First-principles data

* GdCuSTe (R-3m), +1% uniaxial strain along [0001]: PBEsol atomic volume 23.1 Å³ per atom
* Se (C2/m, monoclinic): HSE06+D3(BJ) calculated band-gap energy 0.00 eV; vs experiment: Se (hexagonal, P3121): band gap 1.74 eV (300 K)
* AuInS2 (P42/m, tetragonal): mBJ (remark: doubtful) direction-averaged hole mass m_h (harmonic mean) 1.711 m_0
* Sc2CrCo3 (R-3m, rhombohedral): SevenNet-l3i5 (machine-learned potential) (remark: without LO-TO splitting) maximum zone-center phonon frequency (no LO-TO splitting) 261 cm^-1
* MgMnNi2N (P4/mmm, tetragonal): MACE-MPA-0 (machine-learned potential) atomic volume 11.6 Å³ per atom
* TiRhPtZn (I-4m2): AM05 calculated band-gap energy 0.00 eV
* NbC (P-6m2, hexagonal): MACE-MPA-0 (machine-learned potential) bulk modulus 338 GPa; vs experiment: NbC (Fm-3m): bulk modulus 320 GPa (298 K, isothermal)
* Ti6CSe2 (C2/m, monoclinic): SevenNet-l3i5 (machine-learned potential) atomic volume 15.4 Å³ per atom
* Cd2InTaO6 (R3), on the lattice of Mn2InTaO6: HISS calculated band-gap energy 5.16 eV
* LiCdI3 (C2/m, monoclinic), +1.6% [100] uniaxial strain, lateral dimensions fixed: r²SCAN+D3(BJ) calculated E_g (direct) 3.071 eV
* W2Pt4Ni3 (C2/m, monoclinic), ε_[100] = +1.2%, uniaxial: PBEsol atomic volume 13.6 Å³ per atom
* GdAgO2 (P63/mmc): r2SCAN maximum local spin moment 6.742 μ_B
* Pd2Cu3In2 (C2/m, monoclinic): PBEsol calculated band-gap energy 0.00 eV
* Ag2CdSnTe4 (I-42m, tetragonal): PBEsol enthalpy of formation -0.16 eV per atom
* Cu2NiSn3 (Cmmm, orthorhombic): r2SCAN theoretical density 8.218 g cm⁻³, average nearest-neighbour interatomic distance 2.636 Å, lattice parameter a 5.235 Å, b 9.487 Å, unit-cell parameter c 4.409 Å, average Cu-site bond length (10 nearest neighbors) 2.689 Å
* C2H3P (Cmc21, orthorhombic): PBEsol+D3(BJ) (remark: without LO-TO splitting) maximum zone-center phonon frequency (no LO-TO splitting) 2954 cm^-1
* Zr2SnTiTe8 (C2/m), +3% biaxial strain in the (001) plane: r²SCAN+D3(BJ) maximum distance from Ti to its first-shell neighbors 2.859 Å, lattice strain perpendicular to the (001) planes -2.919 %
* cubic KMnCl3: PBEsol+SOC maximum local spin moment 4.332 μ_B, largest absolute orbital contribution to an atom's magnetic moment 0.004 μ_B; vs experiment: KMnCl3 (β, Pnma): ordered moment 3.78 μB (for Mn, spiral magnetic structure)
* MgFePd6 (P4/mmm, tetragonal): r2SCAN (remark: doubtful: it includes the strain energy of another functional's geometry) enthalpy of formation -0.31 eV per atom
* ordered La3In0.5Ga0.5 (P-6m2, hexagonal): HSE06 density of states N(E) averaged over approximately E_F ± 0.2 eV 0.922 states/eV per atom
* ordered Ta0.3Nb0.7 (C2/m, monoclinic), +0.5% isotropic strain within the (010) plane: r2SCAN lattice parameter a 13.70 Å, b 4.639 Å, unit-cell parameter c 5.751 Å, theoretical density 10.96 g cm⁻³, average nearest-neighbour interatomic distance 2.842 Å, d_min(Ta–first shell) 2.833 Å
* Ti4GaC2Se (P-6m2): MACE-MPA-0 (machine-learned potential) (remark: without LO-TO splitting) maximum zone-center phonon frequency (no LO-TO splitting) 506 cm^-1
* Ag5Sn2 (P-1, triclinic): vdW-DF-cx density of states N(E) averaged over approximately E_F ± 0.2 eV 0.317 states/eV per atom
* ZrTi2VC4 (C2/m, monoclinic), -1.2% isotropic strain within the (001) plane: r2SCAN elastic strain energy 5.730 meV/atom, mean biaxial stress (tension positive) -7.170 GPa